Computed values

1. Ca3Sn2GeTe6 (space group P1): AM05 (remark: doubtful) hole conductivity effective mass (directional harmonic mean) 0.088 m_0
2. Ba2CN2O (space group R-3m): PBEsol hole conductivity effective mass (directional harmonic mean) 1.053 m_0, VRH shear modulus G 12.50 GPa, Hill Young's modulus EH 35.17 GPa, elastic stiffness constant C11 81.83 GPa, elastic stiffness constant C12 49.91 GPa
3. Sb4Se4ICl3 (space group No. 8): r2SCAN+D3(BJ) hole conductivity effective mass (directional harmonic mean) 0.918 m_0, highest Gamma-point phonon wavenumber of the calculated cell 244.0 cm^-1, enthalpy of mixing ΔH_mix from the R-3m end members SbSeCl and SbSeI 1.743 meV/atom
4. ordered PbS0.6Te0.4 (space group No. 12): optB88-vdW hole conductivity effective mass (directional harmonic mean) 0.175 m_0
5. AgAlSiSe4 (space group No. 82): PBEsol hole conductivity effective mass (directional harmonic mean) 0.973 m_0, VRH shear modulus G 20.82 GPa, Hill Young's modulus EH 52.89 GPa, elastic stiffness constant C11 55.83 GPa, elastic stiffness constant C12 24.18 GPa, elastic stiffness constant C13 32.53 GPa
6. NaPbTlBr6 (space group P312): HSE06 (remark: doubtful) hole conductivity effective mass (directional harmonic mean) 2.425 m_0
7. AlGa3Se2S2 (space group No. 6): r2SCAN+D3(BJ) hole conductivity effective mass (directional harmonic mean) 0.416 m_0, highest Gamma-point phonon wavenumber of the calculated cell 429.1 cm^-1, enthalpy of mixing ΔH_mix from the P2/m end members Ga2SeS and Al2SeS -12.32 meV/atom
8. GaAlBAs3 (space group No. 44): PBEsol+D3(BJ)-ATM hole conductivity effective mass (directional harmonic mean) 0.183 m_0, VRH shear modulus G 52.81 GPa, Hill Young's modulus EH 132.4 GPa, Voigt-Reuss-Hill Poisson ratio ν_VRH 0.254, Vickers hardness HV from an empirical formula 7.974 GPa
9. Al2Ga2TiO8 (space group No. 12): r2SCAN+rVV10 (remark: doubtful) hole conductivity effective mass (directional harmonic mean) 3.483 m_0
10. LaHBr2 (space group No. 160): rVV10 hole conductivity effective mass (directional harmonic mean) 2.906 m_0, VRH shear modulus G 15.91 GPa, Hill Young's modulus EH 40.03 GPa, elastic stiffness constant C11 80.44 GPa, elastic stiffness constant C12 20.88 GPa
11. In3Ga2Al2P7 (space group No. 160): r2SCAN hole conductivity effective mass (directional harmonic mean) 0.261 m_0
12. Sr2La2Ag2Se3S3 (space group No. 8): PBEsol hole conductivity effective mass (directional harmonic mean) 0.473 m_0, VRH shear modulus G 23.23 GPa, Hill Young's modulus EH 60.40 GPa, highest Gamma-point phonon wavenumber of the calculated cell 289.3 cm^-1, enthalpy of mixing ΔH_mix from the C2/m end members SrLaAgSe3 and SrLaAgS3 18.73 meV/atom, Voigt-Reuss-Hill Poisson ratio ν_VRH 0.300
13. Sr4PbTe3Se2 (space group Cm): SOGGA11 hole conductivity effective mass (directional harmonic mean) 0.353 m_0, enthalpy of mixing ΔH_mix from the I4/m end members Sr4PbSe5 and Sr4PbTe5 15.86 meV/atom
14. Zn2HfO4 (space group C2/m): mBEEF hole conductivity effective mass (directional harmonic mean) 1.058 m_0
15. RbCaH2F (space group No. 123): r2SCAN+D4 hole conductivity effective mass (directional harmonic mean) 0.900 m_0
16. AuInSe2 (space group No. 1): LDA hole conductivity effective mass (directional harmonic mean) 1.074 m_0
17. RbScGeBr5Cl (space group No. 1): r2SCAN (remark: doubtful) hole conductivity effective mass (directional harmonic mean) 6.335 m_0
18. NaSrTlCl6 (space group No. 149): LDA (remark: doubtful) hole conductivity effective mass (directional harmonic mean) 1.725 m_0
19. Rb2NaKH4 (space group Cmmm): LDA (remark: doubtful) hole conductivity effective mass (directional harmonic mean) 0.797 m_0
20. K3PS3 (space group No. 160): PBEsol (remark: doubtful) hole conductivity effective mass (directional harmonic mean) 4.796 m_0
21. CaP2O6 (space group No. 12): optPBE-vdW hole conductivity effective mass (directional harmonic mean) 2.178 m_0
22. BaMgBiH (space group No. 129): r2SCAN hole conductivity effective mass (directional harmonic mean) 0.299 m_0
23. RbCdIrBr5Cl (space group No. 1): HISS (remark: doubtful) hole conductivity effective mass (directional harmonic mean) 2.477 m_0
24. BaAuSeF (space group No. 129): PBEsol+U hole conductivity effective mass (directional harmonic mean) 0.434 m_0